With DFT-PBE, we obtain for MnCoPd₂ intermetallic (Pmmm, No. 47) a density of states within about 0.2 eV of the Fermi level of 0.840 states/eV per atom, a mean Fermi velocity of 3.012 10⁵ m/s, a spin polarisation near the Fermi level of -63.08 % and a largest spin moment on one atom of 3.724 μB. With DFT-PBEsol, we obtain for LuTiSO₆ (P312, No. 149) a density of states within about 0.2 eV of the Fermi level of 0.460 states/eV per atom. With DFT-PBEsol, we obtain for CsCl-type LiAg (Pm-3m, No. 221) (-2% [110] uniaxial strain) a density of states within about 0.2 eV of the Fermi level of 0.300 states/eV per atom, an energy relative to the unstrained cell of 1.007 meV/atom and a uniaxial stress, positive in tension of -0.707 GPa. Calculations on HfMoCN (P3m1, No. 156) with DFT-r2SCAN yield a density of states within about 0.2 eV of the Fermi level of 0.338 states/eV per atom and a mean Fermi velocity of 3.707 10⁵ m/s. With DFT (LDA), we obtain for TiFe₃O₆ (titanium iron oxide) (R3, No. 146) ((0001) in-plane biaxial strain of +2%) a density of states within about 0.2 eV of the Fermi level of 0.544 states/eV per atom, a spin polarisation near the Fermi level of -66.05 %, a largest spin moment on one atom of 3.406 μB, an energy relative to the unstrained cell of 6.925 meV/atom and a mean in-plane stress, positive in tension of 5.806 GPa. Calculations on VWCr₂N₂ (vanadium tungsten chromium nitride) (P4mm, No. 99) (same cell size and shape as NbWCr₂N₂) with DFT-PBEsol (remark: doubtful) yield a density of states within about 0.2 eV of the Fermi level of 0.518 states/eV per atom. Calculations on Ni₃Cu₃Al₂ intermetallic (P-4m2, No. 115) with DFT-PBE yield a density of states within about 0.2 eV of the Fermi level of 0.331 states/eV per atom. With DFT-PBEsol, we obtain for PtIrSi (platinum iridium silicide) (F-43m, No. 216) a density of states within about 0.2 eV of the Fermi level of 0.290 states/eV per atom, a mean Fermi velocity of 10.63 10⁵ m/s, a shear modulus (Hill average) of 97.97 GPa, a Young's modulus (Hill average) of 261.1 GPa, an elastic constant C11 of 484.8 GPa and an elastic constant C12 of 147.2 GPa.